{"compound": "tetragonal trinickel phosphide", "system": "under uniaxial strain of -1.2% in the [001] direction", "method": "PBEsol", "DOS within ~0.4 eV of EF [states/eV per atom]": 0.650, "elastic strain energy [meV atom⁻¹]": 0.885, "tension-positive uniaxial stress [GPa]": -2.097}
{"compound": "RaAg2SiS4", "space_group": "I222, #23", "method": "CAM-B3LYP", "computed minimum direct energy gap [eV]": 5.397}
{"compound": "SrBiPO6", "space_group": "P312, #149", "method": "HSE06", "electron effective mass m* [m0]": 0.50}
{"compound": "Zr3TiCo4Ge4", "space_group": "Pm", "system": "+2.4% uniaxial strain along [100], other dimensions held", "method": "MS1", "computed energy band gap [eV]": 0.00}
{"compound": "ordered PbSe0.5S0.5", "space_group": "P-4m2, #115", "system": "keeping the Hg2SeS lattice", "method": "HSE06", "DOS within ~0.2 eV of EF [states/eV per atom]": 0.123}
{"compound": "YSc4Ir5", "space_group": "P4/mmm", "system": "+2.4% biaxial strain in the (001) plane, other dimensions held", "method": "r2SCAN", "avg. NN distance rNN [angstrom]": 2.836}
{"compound": "intermetallic IrRhZnGa", "space_group": "F-43m, #216", "method": "PET-OMat-S (machine-learned potential)", "remark": "without LO-TO splitting", "highest Γ-point phonon frequency [cm-1]": 209}
{"compound": "Y2Nb2CSi2", "space_group": "C2/m", "system": "on the lattice of Y2Cr2CSi2", "method": "optB88-vdW", "computed energy band gap [eV]": 0.00}